When the (100) surface of ordered BiCd0.5Zn0.5O2Br0.5Cl0.5 in Pm, monoclinic is calculated with r²SCAN+rVV10, the γ_surf is 0.43 J m⁻². We ran r²SCAN+rVV10 on the (001) surface of IrAc2N3 in Immm, orthorhombic (same orientation, cut at a different position) and found that its γ_surf is 1.42 J m⁻². We ran DFT (r2SCAN) on the (10-11) surface of La15TlO24 in R-3, rhombohedral and found that its γ_surf is 0.85 J m⁻². We ran DFT (r2SCAN) on the (0001) surface of ordered W0.5Mo0.5Te0.5Se1.5 in P3m1, trigonal and found that its γ_surf is 0.04 J m⁻². When the (201) surface of IrRuFeGe in P4/nmm, tetragonal is calculated with DFT (r2SCAN), the γ_surf is 1.88 J m⁻². We ran DFT (r2SCAN) on the (101) surface of AlGa2Zr in I4/mmm, tetragonal and found that its γ_surf is 1.33 J m⁻². When the (121) surface of Be5Cu9AgSi5Te20 in I-4, tetragonal is calculated with r²SCAN+rVV10, the γ_surf is 0.55 J m⁻². We ran DFT (r2SCAN) on the (102) surface of Ta2Zn4O9 in Pbcn, orthorhombic and found that its γ_surf is 1.06 J m⁻². We ran DFT (r2SCAN) on the (211) surface of Cu4PdY in F-43m, cubic and found that its γ_surf is 1.59 J m⁻². When the (001) surface of VLi7As4 in C2/c, monoclinic is calculated with r²SCAN+rVV10, the γ_surf is 0.72 J m⁻². We ran DFT (r2SCAN) on the (110) surface of BeAl2Ge2O8 in I41/acd and found that its γ_surf is 1.49 J m⁻². We ran DFT (r2SCAN) on the (10-10) surface of Pd3Ti in P63/mmc, hexagonal and found that its γ_surf is 1.77 J m⁻². When the (211) surface of Zr3Si2 in P4/mbm, tetragonal is calculated with DFT (r2SCAN), the γ_surf is 1.98 J m⁻². We ran DFT (r2SCAN) on the (102) surface of K4Sc14S21 in C2/m and found that its γ_surf is 0.49 J m⁻². We ran RPBE on the (001) surface of In3Ni in P4/nmm, tetragonal (spin polarization neglected) and found that its γ_surf is 0.31 J m⁻². We ran DFT (r2SCAN) on the (110) surface of RuNiSb6 in Pn-3, cubic (spin polarization neglected) and found that its γ_surf is 0.91 J m⁻². We ran DFT (r2SCAN) on the (100) surface of cubic antiperovskite GaNi3N (spin polarization neglected) and found that its γ_surf is 1.31 J m⁻². We ran DFT (r2SCAN) on the (0001) surface of Zr4SiN3 in P63/mmc and found that its γ_surf is 2.26 J m⁻². We ran DFT (r2SCAN) on the (0001) surface of LaSiTe3 in R-3, rhombohedral and found that its γ_surf is 0.03 J m⁻². We ran r²SCAN+rVV10 on the (02-21) surface of C8O15S in R3, rhombohedral and found that its γ_surf is 0.10 J m⁻². We ran DFT (r2SCAN) on the (001) surface of LaCoAl in P4/nmm and found that its γ_surf is 0.43 J m⁻². When the (0001) surface of ordered CsDySe0.5S1.5 in R-3m, rhombohedral is calculated with r²SCAN+rVV10, the γ_surf is 0.53 J m⁻². We ran DFT (r2SCAN) on the (001) surface of YB2C2 in Pbam and found that its γ_surf is 1.84 J m⁻². When the (010) surface of Ta2HfC2 in Immm, orthorhombic is calculated with DFT (r2SCAN), the γ_surf is 2.31 J m⁻². We ran DFT (r2SCAN) on the (010) surface of WSc2C2 in C2/c, monoclinic and found that its γ_surf is 2.04 J m⁻². We ran DFT (r2SCAN) on the (111) surface of nickel digermanide (NiGe2) in P4/mbm, tetragonal (spin polarization neglected) and found that its γ_surf is 0.82 J m⁻². When the (102) surface of CaGeN2 in I-42d, tetragonal is calculated with DFT (r2SCAN), the γ_surf is 1.61 J m⁻². When the (11-21) surface of PdCa27C27Se8 in P-6m2, hexagonal is calculated with DFT (r2SCAN) (remark: may be polar), the γ_surf is 0.88 J m⁻². We ran DFT (r2SCAN) on the (101) surface of LiNaO in Pnma, orthorhombic and found that its γ_surf is 0.68 J m⁻². We ran DFT (r2SCAN) on the (100) surface of La2NS in Fd-3m and found that its γ_surf is 0.66 J m⁻². When the (0001) surface of Sc4Cs2S5 in P-3m1, trigonal is calculated with r²SCAN+rVV10, the γ_surf is 0.12 J m⁻². We ran r²SCAN+rVV10 on the (100) surface of PdSeS in P21, monoclinic and found that its γ_surf is 0.24 J m⁻².